Calculations on adsorbed atomic Se on the (111) surface of Cu [Fm-3m] (unreconstructed, with the B step (close-packed, with a triangular microfacet), on the vicinal (332) surface with terraces 11.7 Å wide, one Se per 7.6 Å of step, with Se in the terrace's middle, in an fcc hollow, bonded to 3 Cu of the terrace) with PBEsol (remark: converged only to about 0.04 eV) yield a work-function shift Δφ with respect to the clean surface of 0.15 eV.
With PBEsol, we obtain for the solute Au on the (0001) surface of Ru [P63/mmc] (unreconstructed, with the A step (close-packed, with a square microfacet), on the vicinal (01-19) surface with terraces 10.5 Å wide on average, between A and B steps in turn, one Au per 8.1 Å of step, with Au attached to the step as an adatom) (remark: converged only to about 0.04 eV) a work-function shift Δφ with respect to the clean surface of 0.02 eV.